Simulation summary

Formula	Space group	Case	Functional	Remark	Result	measured
LiLa2TaO6	P21/c	-	evGW0	-	calculated bandgap energy 7.01 eV	-
Mn2BeSi3	P4mm	-	DFT (r2SCAN)	-	formation energy -0.27 eV per atom	-
elemental sulfur (S)	I222, orthorhombic	-	DD-RSH-CAM	-	calculated bandgap energy 4.06 eV	S (native sulfur, Fddd): band gap 2.6 eV (approximate)
Al3C	P2_1/m, monoclinic	-	DFT (r2SCAN)	-	formation energy -0.04 eV per atom	-
MnGa3O6	C2/c	-	r2SCAN+U	-	formation energy -2.07 eV per atom	-
TiTeF8	P2_1/c, monoclinic	-	r2SCAN+rVV10	-	average volume per atom 15.2 A^3/atom	-
V6RuTl	Pm-3, cubic	-	DFT (r2SCAN)	-	calculated bandgap energy 0.00 eV	-
SnSbTe	P-3m1, trigonal	-	DFT (r2SCAN)	-	magnetic moment per atom 0.00 μ_B/atom	-
Ni2Co2SeS7	P1	-	DFT (r2SCAN)	-	compression modulus 100 GPa	-
Sc2MoO5	C2/m	-	DFT (r2SCAN)	-	average volume per atom 11.5 A^3/atom	-
full-Heusler Fe2NbAl	-	-	hybrid DFT (HSE06)	-	calculated bandgap energy 1.18 eV	-
TiNbSn2	Pmm2, orthorhombic	-	DFT (r2SCAN)	-	average volume per atom 20.3 A^3/atom	-
YFeSi2	Cmcm	-	DFT (r2SCAN)	-	highest magnetic moment on any atom 2.60 μ_B; μ_0M_s 0.00 T; unsigned degree of spin polarisation at E_F 0.00 %; FM stabilisation energy against the most favourable competing order -7 meV per magnetic atom	-
Cs4CuGaTe4	P-42m, tetragonal	-	hybrid DFT (HSE06)	-	calculated bandgap energy 2.14 eV	-
MgCdSe2	I-42d, tetragonal	-	G0W0 with the Wannier-Mott model (from r2SCAN)	with the binding by the Wannier-Mott model	calculated optical energy gap from BSE on top of G0W0 3.02 eV	-
CuNbCO5	C2/m, monoclinic	spin-unpolarized	r2SCAN+rVV10	-	average volume per atom 14.2 A^3/atom	-